{"formula": "monoclinic MgNiGe2O6", "sg": "#15", "xc": "Boltzmann equation in r2SCAN+U", "remark": "without scattering by spins", "ratio of the best direction's lattice thermal conductivity to the worst's at 300 K by the Boltzmann equation in r2SCAN+U": 1.79, "lattice thermal conductivity in its worst direction at 300 K by the Boltzmann equation in r2SCAN+U [W/(m K)]": 10.79, "mean lattice thermal conductivity at 300 K by the Boltzmann equation in r2SCAN+U [W/(m K)]": 13.66, "mean lattice thermal conductivity in r2SCAN+U at 300 K in grains of 50 nm [W/(m K)]": 5.9}
{"formula": "hexagonal rubidium indium arsenide (RbIn2As2)", "sg": "#194", "case": "(11-22)-oriented surface", "xc": "r2SCAN+rVV10", "work function [eV]": 3.00}
{"formula": "trigonal Mg-In compound Mg2In7", "sg": "#162", "case": "temperature: 300", "xc": "PET-MAD, anharmonic (SCPH), static frequency at 300 K, on a structure that the potential relaxed and DFT didn't", "static frequency of the lowest optical mode at Γ at 300 K by SCPH in a learned potential [cm⁻¹]": 28}
{"formula": "monoclinic scandium titanium nitride (ScTi2N2)", "sg": "#12", "case": "(131)-oriented surface", "xc": "r2SCAN", "surface energy [J/m2]": 1.65}
{"formula": "rhombohedral strontium silver nitride (Sr8AgN4)", "sg": "#166", "xc": "r2SCAN+rVV10", "magnetic moment [μB/atom]": 0.00}
{"formula": "trigonal lithium hafnium telluride (LiHf3Te6)", "sg": "#164", "xc": "phonons alone in PBEsol, at 300 K", "mean free path of electrons at 300 K [nm]": 4.1}
{"formula": "orthorhombic SmV2O6(IO3)", "sg": "#57", "xc": "r2SCAN", "density [g/cm³]": 4.84, "energy above competing phases [meV/atom]": 6}
{"formula": "Mg2HgZnSe4", "sg": "I-42m", "case": "temperature: 300, mass of: Hg, mass: 65.4", "xc": "Boltzmann equation in r2SCAN+rVV10, with Hg's mass set to 65.4", "share of the lattice thermal conductivity that is tunnelling between modes at 300 K by the Boltzmann equation in r2SCAN, with one element's mass changed [%]": 3.28, "share of the heat-carrying phonons' scattering that is by four-phonon collisions at 300 K by the Boltzmann equation in r2SCAN, with one element's mass changed [%]": 28.6, "free path beyond which half of the heat is carried at 300 K by the Boltzmann equation in r2SCAN, with one element's mass changed [nm]": 52.2, "lattice thermal conductivity along a at 300 K by the Boltzmann equation in r2SCAN, with one element's mass changed [W/(m K)]": 3.97, "lattice thermal conductivity along b at 300 K by the Boltzmann equation in r2SCAN, with one element's mass changed [W/(m K)]": 3.97, "lattice thermal conductivity along c at 300 K by the Boltzmann equation in r2SCAN, with one element's mass changed [W/(m K)]": 3.39}
{"formula": "HoRhGe", "sg": "Pnma", "xc": "r2SCAN", "remark": "4f levels left out", "theoretical band gap [eV]": 0.00}
{"formula": "orthorhombic neodymium mercury sulfide (Nd4HgS2)", "sg": "#63", "xc": "r2SCAN", "remark": "4f moments left out; the magnetic order is undecided", "largest atomic moment [μB]": 0.08, "magnetisation [T]": 0.05, "size of the spin polarisation at Fermi level [%]": 2}
{"formula": "Ba4In2Te2Se5", "sg": "P4/mbm", "xc": "HSE06", "theoretical band gap [eV]": 2.66}
{"formula": "tetragonal rubidium hafnium sulfide (Rb4HfS4)", "sg": "#121", "case": "(101)-oriented surface", "xc": "r2SCAN+rVV10", "surface energy [J/m2]": 0.14}
{"formula": "orthorhombic Zr-Ti-Rh compound Zr2TiRh3", "sg": "#71", "xc": "r2SCAN", "bulk modulus [GPa]": 182}
{"formula": "Hf2AlC MAX phase", "sg": "#194", "case": "pair: Al Hf", "xc": "a learned potential, in random cells that it relaxed and DFT didn't", "ordering energy by a learned potential, in cells that it relaxed and DFT didn't [meV per atom]": 415}
{"formula": "tetragonal lanthanum zinc oxide (La4Zn2O)", "sg": "#139", "case": "(116)-oriented surface", "xc": "r2SCAN", "surface energy [J/m2]": 0.94}
{"formula": "TbBS3", "sg": "Pna21", "xc": "r2SCAN", "formation energy [eV/atom]": -1.44}
{"formula": "rhombohedral aluminum titanium nitride (Al2Ti5N3)", "sg": "#166", "xc": "phonons alone in r2SCAN, at 300 K", "mean free path of electrons at 300 K in r2SCAN, with any correction for spin-orbit coupling [nm]": 5.3, "phonon-limited resistivity at 300 K in r2SCAN, with any correction for spin-orbit coupling [μΩ cm]": 42.27}
{"formula": "BaZnOS", "sg": "Cmcm", "xc": "HSE06", "magnetic moment [μB/atom]": 0.00}
{"formula": "monoclinic Cu2In2Te3S(001)", "sg": "#5", "xc": "r2SCAN+rVV10", "surface energy [J/m2]": 0.57}
{"formula": "orthorhombic dicesium trisulfide(112)", "sg": "#36", "xc": "r2SCAN+rVV10", "surface energy [J/m2]": 0.29}
{"formula": "rhombohedral scandium gallium oxide (Sc3GaO6)", "sg": "#148", "xc": "r2SCAN", "density [g/cm³]": 4.39, "energy above competing phases [meV/atom]": 11, "cohesive energy [eV/atom]": 6.60}
{"formula": "orthorhombic perovskite barium hafnium sulfide", "xc": "HSE06", "theoretical least direct gap [eV]": 2.04, "theoretical band gap with spin-orbit coupling [eV]": 1.93}
{"formula": "In4Sb3P", "sg": "P-43m", "xc": "r2SCAN+rVV10", "shear modulus [GPa]": 24, "Young's modulus [GPa]": 63}
{"formula": "monoclinic lithium titanium vanadium oxide (Li2TiV2O6)", "sg": "#12", "xc": "r2SCAN+U", "largest atomic moment [μB]": 1.47, "magnetisation [T]": 0.00, "lead of parallel spins over the best other order [meV per magnetic atom]": -40}
{"formula": "trigonal niobium vanadium indium carbide (NbVInC)", "sg": "#164", "xc": "r2SCAN", "remark": "the magnetic order is undecided", "magnetic moment [μB/atom]": 0.00}
{"formula": "tetragonal lead zirconium oxide (PbZrO4)", "sg": "#88", "xc": "r2SCAN+rVV10 with the gap of HSE06, with independent particles", "film's extinction coefficient k at 365 nm": 0.16, "film's refractive index n at 365 nm": 2.81}
{"formula": "ZnCrF5", "sg": "C2/c", "xc": "HSE06", "highest vibration at Γ, without the longitudinal shift, in HSE06 [cm⁻¹]": 656, "strength of the strongest infrared line in HSE06 [km/mol per formula unit]": 670, "strength per volume of all the infrared lines in HSE06 [km/mol per Å³]": 25.21, "share of the strongest infrared line in the strength of all, in HSE06 [%]": 30, "frequency of the strongest infrared line in HSE06 [cm⁻¹]": 568}
{"formula": "monoclinic neodymium pyrosilicate", "sg": "#12", "xc": "HSE06", "remark": "4f levels left out", "theoretical band gap [eV]": 6.22}
{"formula": "cubic lanthanum nickel chloride (La3NiCl3)", "sg": "#214", "xc": "r2SCAN+rVV10", "theoretical band gap [eV]": 0.00}
{"formula": "CaMgGeO4", "sg": "Pnma", "case": "(121) surface", "xc": "r2SCAN", "remark": "perhaps lowered by a distortion", "surface energy [J/m2]": 1.22}
{"formula": "defect chalcopyrite cadmium indium telluride", "xc": "r2SCAN+rVV10", "lattice thermal conductivity in its best direction at 300 K by the Boltzmann equation in r2SCAN [W/(m K)]": 2.83}
{"formula": "AlTiN2", "sg": "P4/mmm", "xc": "r2SCAN", "density [g/cm³]": 4.74, "energy above competing phases [meV/atom]": 267, "cohesive energy [eV/atom]": 5.98, "states at Fermi level [per eV per atom]": 0.25}